Q: What does LAK on r2SCAN geometries give for the 24 In atoms in amorphous InGaZnO4 of low density (4.75 g/cm³) (defect-free, quenched sample 7) (remark: such values missed their lab check, which had only other elements; a learned potential made the glass)?
A: The mean absolute ¹¹⁵In NQCC (C_Q) over all In nuclei is 227 MHz, the average magnitude of C_Q(¹¹⁵In) for the 17 In atoms bonded to 5 O is 226 MHz and the average magnitude of C_Q(¹¹⁵In) for the 5 In atoms bonded to 6 O is 183 MHz.